{"formula": "clean Pd(111) surface", "case": "surface Pd atom (bonded to 9 Pd, and to Si and Cl of the adsorbate; 0.2 Å above the adsorbate-free surface's top heavy atom) beside reacted Si2Cl6 (split into Cl3Si (on Pd), 2 × Cl (on Pd) and ClSi (on Pd)), areal coverage of 0.95 per square nanometer", "xc": "r2SCAN ΔSCF on r2SCAN+rVV10 geometries", "remark": "its lab check passed, but had no case like this; other products may be lower", "core-level Pd 3d5/2 binding energy (from the Fermi level, calibrated to one measured line) [eV]": 335.77, "core-level Pd 3d5/2 binding-energy shift (relative to the substrate's own line) [eV]": 0.68, "initial-state part of the Pd 3d5/2 shift (relative to the substrate's own line) [eV]": 0.18, "final-state (screening) part of the Pd 3d5/2 shift (relative to the substrate's own line) [eV]": 0.50}